With r²SCAN, we obtain for KRhGeO4 (space group Imma) an energy above hull of 171 meV/atom, a cohesive energy of 4.48 eV/atom and a density of 5.37 g/cm³.